Computed values

| Compound | Space group | System | Functional | Remark | Activation energy of diffusion with equilibrium vacancies (Rh-rich) [eV] | Activation energy of diffusion with equilibrium vacancies (Al-rich) [eV] |
|---|---|---|---|---|---|---|
| rhodium aluminide (RhAl) | Pm-3m | La diffusion by exchange with a vacancy, Al sublattice, paired with V_Al, rich limits at the elemental references or the onset of spontaneous vacancy formation, other compounds not considered | PBEsol on r2SCAN geometries | the same calculation in r2SCAN missed its lab check; an upper bound; diffusion in real samples may be far faster | 1.70 | 3.63 |